* a free-standing (111) film of 8 cation layers cut from polar orthorhombic (Pca21) ZrO2, polar axis c, with 1 × (OH⁻ added on the positive face and H⁺ added on the negative face) per 46 Å² cell: r²SCAN+rVV10 (remark: not checked against measurements) effective CN in cation plane 1, counted from the surface toward which the polarization points 6.0, effective CN in cation plane 2, counted from the surface toward which the polarization points 6.7, effective CN in cation plane 3, counted from the surface toward which the polarization points 6.8, effective CN in cation plane 4, counted from the surface toward which the polarization points 6.8, effective CN in cation plane 5, counted from the surface toward which the polarization points 6.8, effective CN in cation plane 6, counted from the surface toward which the polarization points 6.8
* dissociation of adsorbed CNH2 into adsorbed NH2 and adsorbed C on the Si-terminated (112) surface of tetragonal WSi2: rev-vdW-DF2 (remark: this method missed its lab check; the surface itself rearranges) activation energy from the adsorbed reactant 0.93 eV
* an isolated pair of neutral P and Tc atoms, lowest electronic state found, relative to the separate atoms: scalar-relativistic ωB97M-V (remark: not checked against measurements) E_int at R = 0.2 Å 11592.8 eV, E_int at R = 0.25 Å 7097.6 eV, E_int at R = 0.3 Å 4656.7 eV, E_int at R = 0.35 Å 3240.6 eV, E_int at R = 0.4 Å 2313.5 eV, E_int at R = 0.45 Å 1651.0 eV
* Cu located at the Σ5 (001) twist grain boundary of fcc Ir, one solute atom per 0.74 nm²: PBEsol (remark: only its sign in r2SCAN was checked against measurements) Rice-Wang strengthening energy per solute atom (positive = strengthening, negative = embrittling), solute in its most stable site on either fracture surface -0.53 eV
* surface reaction AlH(CH3)Cl_ads → Al(CH3)Cl_ads + H_ads on CoAl(110), Al/Co termination: RPBE//rev-vdW-DF2 activation energy from the adsorbed reactant 0.03 eV, E_TS − E(gas-phase reactant) -1.93 eV
* gas-phase dissociative electron attachment e⁻ + GeH2(iPr) → GeH2⁻ + iPr: PBE0-D3(BJ)//ωB97X-D3(BJ) (remark: not checked against measurements) reaction threshold energy from thermochemistry at 0 K 0.73 eV
* gaseous Mo(CO)6, name: hexacarbonylmolybdenum: ωB97M-V//ωB97X-D3(BJ) (remark: not checked against measurements) electron affinity (adiabatic) 0.30 eV, anion vertical detachment energy 1.21 eV
* AlN(0001) with OH and H2O coadsorbed in a 3:1 ratio and occupying all top-layer Al sites, band of the O-H stretch of hydrogen-bonded OH2 bonded to Al (the 2nd highest in wavenumber of 6 such; one mode per cell), 1.0 nm² cell: r²SCAN+rVV10 (remark: not checked against measurements; the slab has an unscreened polarization field; noisy force constants) infrared intensity I_⊥ (per cell, field perpendicular to the surface plane) 5.1 km/mol
* platinum silicide (Pnma, #62), anti-site disordering, long-range order parameter 0.76, where 1 is ordered and 0 random: PBEsol (remark: the perfect host distorts too; part may come from the host's own distortion; the lattice partly rebuilt itself on relaxing; a cell changed shape, which a film might not allow) r.m.s. atomic displacement √⟨u²⟩ relative to the lattice sites 0.38 Å, largest principal strain against the perfect crystal at equal volume (in any cell, uncertain by up to 2 points) 4.2 %
* N on O's site in amorphous In-Zn oxide (In:Zn = 1:5), at an O site originally bonded to Zn at 2.00 Å, Zn at 2.11 Å, In at 2.15 Å, In at 2.21 Å: r2SCAN (remark: a learned potential made the glass; not checked against measurements, and a related check on crystals missed; the RPA puts such levels lower in energy; one site in one model) (-/+) CTL below the CBM 0.21 eV
* a-HfO2 surface, no adsorbates, etch step *HfBr3 + HBr(g) → *HfBr3-Br + H (on 1 O) (HBr splitting its H-Br bond; once the site has reacted with 3 HBr), 1.19 nm² cell: r²SCAN+rVV10 (remark: not checked against measurements; a higher saddle may lie on the way; a lower path may exist; a surface atom is also pulled from its site; one patch of a glass that a learned potential made; the saddle covers only a later part of the step; the saddle may be that of another motion) forward activation energy, relative to the initial state (IS) 0.00 eV, apparent activation barrier relative to the separated reactants -0.67 eV, overall activation energy, taken as the largest climb from any state to a later one 0.00 eV
* water attack facilitated by H3PO4(aq) on the SiN_x model cluster Si(NH2)2(OH)-NH2 with rupture of the Si–N bond, 3 further explicit waters, etchant at 1 mol/L, a second alternative to the lowest path found, associative path: ωB97M-V/SMD//B3LYP-D4 (remark: this method missed its lab check; ωB97M-V's Si-N barriers are far below those from measured etch rates) Gibbs free energy barrier at 25 °C (largest rise from the reactants or any preceding minimum) 32.9 kJ mol⁻¹